DFT results

crystal & case & functional & remark & min. E_seg, E(most stable segregation site) − E(most stable site in bulk Cu) [eV] \\
\hline
Si solute at the Σ13(320)[001] symmetric tilt grain boundary of fcc Cu & number of solute atoms per unit GB area = 1.45 nm⁻² & PBEsol & the same calculation in r2SCAN missed its lab check & -0.31 \\